First-principles data

Task: estimate the GGA-PBEsol result for Al2ScInN4 (No. 166).
Answer: lattice thermal conductivity at 300 K, averaged over x, y and z 10.99 W/(m·K), κ_L (⊥ c, 300 K) 13.12 W/(m·K), c-axis lattice thermal conductivity at 300 K 6.739 W/(m·K), isotopically pure lattice thermal conductivity κ_pure at 300 K, averaged over x, y and z 11.00 W/(m·K), lowest q = 0 optical phonon frequency ν_opt (minus sign if imaginary) 116.4 1/cm and mean high-frequency relative permittivity 7.633

Task: estimate the PET-OMat-S+D3(BJ) (machine-learned potential) result for spinel Al2ZnSe4.
Answer: lattice thermal conductivity at 300 K, averaged over x, y and z 8.359 W/(m·K) and isotopically pure lattice thermal conductivity κ_pure at 300 K, averaged over x, y and z 8.605 W/(m·K)

Q: What does PET-MAD-S 1.6 (machine-learned potential) give for rock-salt BaSe (Fm-3m) (-0.5% uniaxial strain along [110])?
A: The lattice thermal conductivity at 300 K, averaged over x, y and z is 9.136 W/(m·K) and the isotopically pure lattice thermal conductivity κ_pure at 300 K, averaged over x, y and z is 9.393 W/(m·K).

Q: What does PET-MAD-S 1.6 (machine-learned potential) give for antifluorite Li2Se ([111] axis strained uniaxially by +2%)?
A: The lattice thermal conductivity at 300 K, averaged over x, y and z is 9.802 W/(m·K), the κ_L (⊥ c, 300 K) is 10.11 W/(m·K), the c-axis lattice thermal conductivity at 300 K is 9.198 W/(m·K) and the isotopically pure lattice thermal conductivity κ_pure at 300 K, averaged over x, y and z is 10.56 W/(m·K).

Task: estimate the PET-OMat-S (machine-learned potential) result for ScLiS2 (No. 166) (under an applied pressure of 4 GPa).
Answer: lattice thermal conductivity at 300 K, averaged over x, y and z 6.331 W/(m·K), κ_L (⊥ c, 300 K) 7.894 W/(m·K), c-axis lattice thermal conductivity at 300 K 3.203 W/(m·K) and isotopically pure lattice thermal conductivity κ_pure at 300 K, averaged over x, y and z 6.374 W/(m·K)

Task: estimate the PET-MAD-S 1.6 (machine-learned potential) result for LaBi2O4Cl (P4/mmm).
Answer: lattice thermal conductivity at 300 K, averaged over x, y and z 3.919 W/(m·K), κ_L (⊥ c, 300 K) 5.541 W/(m·K), c-axis lattice thermal conductivity at 300 K 0.674 W/(m·K) and isotopically pure lattice thermal conductivity κ_pure at 300 K, averaged over x, y and z 3.928 W/(m·K)

Task: estimate the GGA-PBEsol result for Al2AsP (No. 115) ((2,2) superlattice).
Answer: lattice thermal conductivity at 300 K, averaged over x, y and z 38.55 W/(m·K), κ_L (⊥ c, 300 K) 44.06 W/(m·K), c-axis lattice thermal conductivity at 300 K 27.52 W/(m·K) and isotopically pure lattice thermal conductivity κ_pure at 300 K, averaged over x, y and z 38.55 W/(m·K)

Task: estimate the PET-OMAD-S (machine-learned potential) result for zinc blende ZnS.
Answer: lattice thermal conductivity at 300 K, averaged over x, y and z 46.62 W/(m·K) and isotopically pure lattice thermal conductivity κ_pure at 300 K, averaged over x, y and z 54.59 W/(m·K)
Experimentally, it has a thermal conductivity of 27 W/(m K) (m-ZnS grade).

Q: What does GGA-PBEsol give for zinc blende GaAs (under an applied pressure of 3 GPa)?
A: The lattice thermal conductivity at 300 K, averaged over x, y and z is 39.92 W/(m·K) and the isotopically pure lattice thermal conductivity κ_pure at 300 K, averaged over x, y and z is 40.95 W/(m·K).
Experiment gives GaAs (F-43m) at ambient pressure a thermal conductivity of 0.455 W/(cm K), or 45.5 W/(m K).

Task: estimate the PET-OMat-S (machine-learned potential) result for rock-salt CaSe (Fm-3m).
Answer: lattice thermal conductivity at 300 K, averaged over x, y and z 13.05 W/(m·K) and isotopically pure lattice thermal conductivity κ_pure at 300 K, averaged over x, y and z 14.14 W/(m·K)

Q: What does PET-OMat-S (machine-learned potential) give for ZnKAs (No. 194) ([0001] axis strained uniaxially by +0.5%)?
A: The lattice thermal conductivity at 300 K, averaged over x, y and z is 3.291 W/(m·K), the κ_L (⊥ c, 300 K) is 4.302 W/(m·K), the c-axis lattice thermal conductivity at 300 K is 1.270 W/(m·K) and the isotopically pure lattice thermal conductivity κ_pure at 300 K, averaged over x, y and z is 3.346 W/(m·K).

Q: What does PET-MAD-S 1.6 (machine-learned potential) give for AlB2N2P (No. 119) ([100] axis strained uniaxially by -3.6%)?
A: The lattice thermal conductivity at 300 K, averaged over x, y and z is 69.99 W/(m·K), the κ_L (⊥ c, 300 K) is 77.11 W/(m·K), the c-axis lattice thermal conductivity at 300 K is 55.75 W/(m·K) and the isotopically pure lattice thermal conductivity κ_pure at 300 K, averaged over x, y and z is 72.53 W/(m·K).